Calculated properties

crystal  method  remark  dissociation energy at 0 K [eV]
the gas-phase dissociation InMe(O2CH) → In(O2CH) + CH3  CCSD(T)//ωB97X-D3(BJ)  not checked against measurements  0.67
the gas-phase dissociation IrOI2 → IrOI + I  B2GP-PLYP-D3(BJ)//ωB97X-D3(BJ)  not checked against measurements; includes a large, rough spin-orbit shift; a ground state's spin is unsure  2.52